DFT (r2SCAN) predicts that V<sub>Fe</sub><sup>×</sup> in CuAl2-type FeZr<sub>2</sub> (supercell size: 24 atoms) has a mean outward NN displacement Δr around the defect of 0.033 Å and a maximum atomic displacement in the host lattice of 0.050 Å.

DFT (PBE) gives a neutral V-on-Bi antisite (site 2 of 2) in Bi2VAsO8 (C2) (24-atom cell) a mean outward NN displacement Δr around the defect of -0.047 Å and a maximum atomic displacement in the host lattice of 0.188 Å.

DFT (PBEsol) predicts that a neutral Cs vacancy in cubic perovskite CsCaF3 (Pm-3m) (35-atom cell) has a mean outward NN displacement Δr around the defect of 0.128 Å and a maximum atomic displacement in the host lattice of 0.143 Å.

DFT (PBE) predicts that V<sub>O</sub><sup>×</sup> (site 8 of 8) in cadmium zinc oxide CdZn<sub>3</sub>O<sub>4</sub> (Cm, monoclinic) (supercell size: 32 atoms) has a mean outward NN displacement Δr around the defect of -0.157 Å and a maximum atomic displacement in the host lattice of 0.504 Å.

DFT (PBE) gives V<sub>F</sub><sup>×</sup> (site 3 of 4) in sodium silver fluoride Na<sub>5</sub>AgF<sub>6</sub> (P2/m, monoclinic) (supercell size: 24 atoms) a mean outward NN displacement Δr around the defect of 0.173 Å and a maximum atomic displacement in the host lattice of 0.229 Å.

DFT (PBEsol) gives V<sub>Si</sub><sup>×</sup> (site 12 of 13) in tin silicide SnSi<sub>13</sub> (Cm, monoclinic) (supercell size: 42 atoms) a mean outward NN displacement Δr around the defect of -0.420 Å and a maximum atomic displacement in the host lattice of 0.895 Å.

DFT (PBE) predicts that V<sub>N</sub><sup>×</sup> (next to 2 Sn and 4 Ti) in titanium tin nitride Ti<sub>5</sub>SnN<sub>6</sub> (C2/m, monoclinic) (supercell size: 24 atoms) has a mean outward NN displacement Δr around the defect of -0.025 Å and a maximum atomic displacement in the host lattice of 0.186 Å.

DFT (r2SCAN) gives Si<sub>Ir</sub><sup>×</sup> in magnesium iridium silicide MgIr<sub>2</sub>Si (Fm-3m, cubic) (supercell size: 32 atoms) a mean outward NN displacement Δr around the defect of 0.014 Å and a maximum atomic displacement in the host lattice of 0.041 Å.

r2SCAN+D3(BJ) gives a neutral Ta vacancy (site 2 of 2) in 4Hb-TaSe2 (P63/mmc) (36-atom cell) a mean outward NN displacement Δr around the defect of -0.007 Å and a maximum atomic displacement in the host lattice of 0.086 Å.

DFT (LDA) gives Al<sub>In</sub><sup>×</sup> in indium aluminum oxide InAlO<sub>3</sub> (R32, rhombohedral) (supercell size: 40 atoms) a mean outward NN displacement Δr around the defect of -0.170 Å and a maximum atomic displacement in the host lattice of 0.233 Å.

DFT (LDA) predicts that Ge<sub>Sn</sub><sup>×</sup> in Sn<sub>2</sub>GeSiO<sub>8</sub> (C2/m, monoclinic) (supercell size: 36 atoms) has a mean outward NN displacement Δr around the defect of -0.114 Å and a maximum atomic displacement in the host lattice of 0.128 Å.

PBE+D3(BJ) gives V<sub>Nb</sub><sup>×</sup> (6-fold site) in Nb<sub>2</sub>S<sub>3</sub>Te (P3m1, trigonal) (supercell size: 24 atoms) a mean outward NN displacement Δr around the defect of 0.082 Å and a maximum atomic displacement in the host lattice of 0.145 Å.

DFT (r2SCAN) gives Ru<sub>P</sub><sup>×</sup> (next to 6 Ru and 3 Zr) in zirconium ruthenium phosphide ZrRuP (P31m, trigonal) (supercell size: 27 atoms) a mean outward NN displacement Δr around the defect of 0.039 Å and a maximum atomic displacement in the host lattice of 0.163 Å.

DFT (r2SCAN) predicts that Ru<sub>Si</sub><sup>×</sup> (next to 4 Ir) in ruthenium iridium silicide RuIr<sub>2</sub>Si<sub>6</sub> (P-3m1, trigonal) (supercell size: 36 atoms) has a mean outward NN displacement Δr around the defect of 0.035 Å and a maximum atomic displacement in the host lattice of 0.087 Å.

DFT (PBE) predicts that V<sub>Ga</sub><sup>×</sup> (site 2 of 2) in gallium aluminum nitride GaAlN<sub>2</sub> (P3m1, trigonal) (supercell size: 32 atoms) has a mean outward NN displacement Δr around the defect of 0.181 Å and a maximum atomic displacement in the host lattice of 0.211 Å.

DFT (r2SCAN) gives In<sub>Ga</sub><sup>×</sup> (next to 1 As and 3 Sb) in Ga<sub>2</sub>In<sub>2</sub>AsSb<sub>3</sub> (P1, triclinic) (supercell size: 32 atoms) a mean outward NN displacement Δr around the defect of 0.137 Å and a maximum atomic displacement in the host lattice of 0.141 Å.